DFT results

Within PBEsol, Ga6AsP3N2 (P1) is found to have a calculated density of 5.002 g/cm3, an average nearest-neighbor distance of 2.103 Å, a lattice constant a of 5.943 Å, a lattice constant b of 6.275 Å, a unit-cell edge length c of 6.304 Å and an average distance between P and its 4 nearest neighbours of 2.354 Å.